Simulation summary

| Crystal | Case | Functional | Remark | log10(r$_{net}$ / s⁻¹) per site at 150 °C, competing reactions neglected | log10(r$_{net}$ / s⁻¹) per site at 250 °C, competing reactions neglected | log10(r$_{net}$ / s⁻¹) per site at 350 °C, competing reactions neglected |
|---|---|---|---|---|---|---|
| clean W(110) surface | reaction AlMe2(OiPr) → AlC4H10O* + CH3* (AlMe2(OiPr) = isopropoxodimethylaluminium) at a full inhibitor layer of aniline (bound by aniline → C6H6N* + ½ H2; 2.0 per nm²), 1.48 nm² slab cell, gas phase at 10 Pa | transition-state theory on r2SCAN+rVV10 | not checked against measurements; a higher saddle may lie on the way; the product can fall back, so it assumes a further step that takes 1 s; with estimated vibrations | 1.3 | 1.0 | -0.4 |
| amorphous Al$_2$O$_3$ with 7.2 OH/nm² | reaction Mo(CO)6 → Mo(CO)5* + CO at a full inhibitor layer of acetylacetone (enol) (bound by Hacac + OH* → C5H7O2* + H2O; 3.6 per nm²), less one molecule per cell,, 1.11 nm² slab cell, gas phase at 10 Pa | transition-state theory on optB88-vdW//r2SCAN+rVV10 | not checked against measurements; one patch of a glass that a learned potential made; the slab has a lower form; with estimated vibrations | -12.1 | -9.6 | -7.9 |
| amorphous Si$_3$N$_4$ with 4.3 NH$_2$ and 4.3 NH per 100 Å² of surface | reaction [C2F3O2]* + Ru(EtCp)2 → EtCp* + [C2F3O2]Ru(EtCp) (Ru(EtCp)2 = bis(ethylcyclopentadienyl)ruthenium) at a full inhibitor layer of CF3COOH (bound by CF3COOH + NH2* → C2O2F3* + NH3; 3.4 per nm²), less one molecule per cell,, 1.16 nm² slab cell, gas phase at 10 Pa | transition-state theory on optB88-vdW//r2SCAN+rVV10 | not checked against measurements; from a constrained structure, not a true saddle; its edge-sharing tetrahedra may be unusually reactive; one patch of a glass that a learned potential made; the final products' energy is unknown; the slab has a lower form; with estimated vibrations | -46.3 | -37.7 | -31.9 |
| amorphous SiO$_2$ with 4.1 OH/nm² | reaction [C2H2N3]* + Ru(EtCp)2 → EtCp* + [C2H2N3]Ru(EtCp) (Ru(EtCp)2 = bis(ethylcyclopentadienyl)ruthenium) at a full inhibitor layer of 1,2,4-triazole (bound by triazole + OH* → C2H2N3* + H2O; 3.4 per nm²), less one molecule per cell,, 1.45 nm² slab cell, gas phase at 10 Pa | transition-state theory on r2SCAN+rVV10 | not checked against measurements; a higher saddle may lie on the way; from a constrained structure, not a true saddle; one patch of a glass that a learned potential made; the by-product is still bonded; the slab has a lower form; with estimated vibrations | -37.0 | -30.6 | -26.2 |